- SrPd2As2P2 (Immm): OFR2 (remark: doubtful: the cell and its end members may not have kept one structure) formation energy referenced to the I4/mmm phases of SrPd2P4 and SrPd2As4 26.64 meV/atom